Computed values

Sr2Ni4Si3 (space group I-4m2, tetragonal) | DFT-r2SCAN | ρ_calc: 5.186 g/cc | mean nearest-neighbour distance: 2.517 angstrom | lattice parameter along the a axis: 4.060 angstrom | cell parameter along the c axis: 19.20 angstrom | mean first-shell distance at the Ni site: 2.373 angstrom
Mg2CuInSe4 (space group P1), P1 order with 50% unlike pairs | DFT-r2SCAN | ρ_calc: 4.432 g/cc | mean nearest-neighbour distance: 2.499 angstrom | lattice parameter along the a axis: 7.948 angstrom | unit-cell edge length b: 7.961 angstrom | cell parameter along the c axis: 8.325 angstrom
YScPt2 (space group P4/mmm) | DFT-r2SCAN | ρ_calc: 11.21 g/cc | mean nearest-neighbour distance: 2.889 angstrom | lattice parameter along the a axis: 3.357 angstrom | cell parameter along the c axis: 6.889 angstrom | ⟨d⟩ from the Sc site to its 8 NNs: 2.842 angstrom
FeMn2PtNi4 (space group Pmmm, orthorhombic) | DFT-r2SCAN (remark: not the ground state) | ρ_calc: 10.12 g/cc | mean nearest-neighbour distance: 2.527 angstrom | lattice parameter along the a axis: 3.458 angstrom | unit-cell edge length b: 3.768 angstrom | cell parameter along the c axis: 7.503 angstrom | ⟨d⟩ from the Mn site to its 12 NNs: 2.590 angstrom
Ti5Ir3Ga2 (space group P3m1) | DFT-r2SCAN | ρ_calc: 10.21 g/cc | mean nearest-neighbour distance: 2.688 angstrom | lattice parameter along the a axis: 2.891 angstrom | cell parameter along the c axis: 21.47 angstrom | ⟨d⟩ from the Ir site to its 12 NNs: 2.778 angstrom
C8H6Se2 (space group P21/c, monoclinic) | r²SCAN+D3(BJ) | ρ_calc: 2.243 g/cc | mean nearest-neighbour distance: 1.216 angstrom | lattice parameter along the a axis: 9.235 angstrom | unit-cell edge length b: 5.768 angstrom | cell parameter along the c axis: 7.850 angstrom | conventional unit cell angle β: 112.9 deg
W5Ta (space group P4/mmm, tetragonal) | DFT-r2SCAN | ρ_calc: 18.73 g/cc | mean nearest-neighbour distance: 2.754 angstrom | lattice parameter along the a axis: 3.187 angstrom | cell parameter along the c axis: 9.605 angstrom | ⟨d⟩ from the Ta site to its 8 NNs: 2.792 angstrom
Co7CuNi2 (space group P3m1) | DFT-r2SCAN | ρ_calc: 9.171 g/cc | mean nearest-neighbour distance: 2.442 angstrom | lattice parameter along the a axis: 2.472 angstrom | cell parameter along the c axis: 20.30 angstrom | ⟨d⟩ from the Cu site to its 12 NNs: 2.515 angstrom
Al2TaC2 (space group C2/m, monoclinic), C2/m order | DFT-r2SCAN | ρ_calc: 7.338 g/cc | mean nearest-neighbour distance: 2.097 angstrom | lattice parameter along the a axis: 5.314 angstrom | unit-cell edge length b: 8.894 angstrom | cell parameter along the c axis: 5.231 angstrom | conventional unit cell angle β: 108.6 deg
Hf5FeAg4 (space group P4/mmm, tetragonal) | DFT-PBEsol | ρ_calc: 12.67 g/cc | mean nearest-neighbour distance: 2.868 angstrom | lattice parameter along the a axis: 3.056 angstrom | cell parameter along the c axis: 19.36 angstrom | mean first-shell distance at the Hf site: 3.058 angstrom
Hg4Ag5 (space group I4/mmm, tetragonal) | DFT-r2SCAN | ρ_calc: 12.65 g/cc | mean nearest-neighbour distance: 2.929 angstrom | lattice parameter along the a axis: 9.073 angstrom | cell parameter along the c axis: 4.280 angstrom | ⟨d⟩ from the Hg site to its 12 NNs: 3.061 angstrom
Kr (space group Im-3m) | HSE06+D3 | ρ_calc: 2.511 g/cc | mean nearest-neighbour distance: 4.160 angstrom | lattice parameter along the a axis: 4.803 angstrom | minimum distance from Kr to any other atom: 4.160 angstrom [lab value: Kr (solid, Fm-3m): density = 3000 kg/m³ (solid at low temperature)]
NaLi2AgI4 (space group I-4, tetragonal) | DFT-HSE06 | ρ_calc: 3.725 g/cc | mean nearest-neighbour distance: 2.822 angstrom
BaB2F8 (space group P-3m1, trigonal) | r²SCAN+rVV10 | ρ_calc: 3.527 g/cc | mean nearest-neighbour distance: 1.510 angstrom | lattice parameter along the a axis: 5.994 angstrom | cell parameter along the c axis: 4.703 angstrom | ⟨d⟩ from the Ba site to its 6 NNs: 2.594 angstrom
Sr4Au3Sn (space group Pmm2, orthorhombic) | DFT-PBEsol | ρ_calc: 7.386 g/cc | mean nearest-neighbour distance: 3.082 angstrom | lattice parameter along the a axis: 4.374 angstrom | unit-cell edge length b: 4.684 angstrom | cell parameter along the c axis: 11.63 angstrom | ⟨d⟩ from the Au site to its 2 NNs: 2.885 angstrom
MgCu5 (space group P-62m, hexagonal) | DFT-r2SCAN | ρ_calc: 7.574 g/cc | mean nearest-neighbour distance: 2.551 angstrom | lattice parameter along the a axis: 4.540 angstrom | cell parameter along the c axis: 4.201 angstrom | ⟨d⟩ from the Cu site to its 12 NNs: 2.601 angstrom
Sc2SbSe (space group R-3m, rhombohedral) | DFT-r2SCAN | ρ_calc: 5.260 g/cc | mean nearest-neighbour distance: 2.817 angstrom | lattice parameter along the a axis: 4.008 angstrom | cell parameter along the c axis: 19.79 angstrom | ⟨d⟩ from the Se site to its 6 NNs: 2.791 angstrom
CrGaF6 (space group P-3, trigonal) | DFT-HSE06 | ρ_calc: 3.985 g/cc | mean nearest-neighbour distance: 1.902 angstrom | lattice parameter along the a axis: 5.081 angstrom | cell parameter along the c axis: 13.18 angstrom
Nb2CoSb (space group P21/m, monoclinic) | DFT-r2SCAN | ρ_calc: 8.631 g/cc | mean nearest-neighbour distance: 2.533 angstrom | lattice parameter along the a axis: 5.409 angstrom | unit-cell edge length b: 3.735 angstrom | cell parameter along the c axis: 7.344 angstrom | conventional unit cell angle β: 108.1 deg
GeH4 (space group P212121, orthorhombic) | r²SCAN+rVV10 | ρ_calc: 2.056 g/cc | mean nearest-neighbour distance: 1.523 angstrom | minimum distance from Ge to any other atom: 1.522 angstrom
Ni3IrPt4 (space group I4/mmm, tetragonal) | DFT-PBEsol | ρ_calc: 17.86 g/cc | mean nearest-neighbour distance: 2.656 angstrom | lattice parameter along the a axis: 5.350 angstrom | cell parameter along the c axis: 7.460 angstrom | ⟨d⟩ from the Ir site to its 12 NNs: 2.663 angstrom
Hf6MnAsP (space group P-6, hexagonal), spins alternating (10-11) planes | DFT-PBEsol | ρ_calc: 12.75 g/cc | mean nearest-neighbour distance: 2.656 angstrom
Ni9ZnP2 (space group P4/mmm, tetragonal) | DFT-r2SCAN | ρ_calc: 8.625 g/cc | mean nearest-neighbour distance: 2.386 angstrom | lattice parameter along the a axis: 3.480 angstrom | cell parameter along the c axis: 10.42 angstrom | ⟨d⟩ from the P site to its 12 NNs: 2.440 angstrom
ClI (space group P21/c) | r²SCAN+D3(BJ) | ρ_calc: 3.902 g/cc | mean nearest-neighbour distance: 2.594 angstrom | lattice parameter along the a axis: 7.219 angstrom | unit-cell edge length b: 5.092 angstrom | cell parameter along the c axis: 7.518 angstrom | conventional unit cell angle β: 90.01 deg [lab value: ClI (α, P21/c): density = 3.85 g/cm³ (273 K)]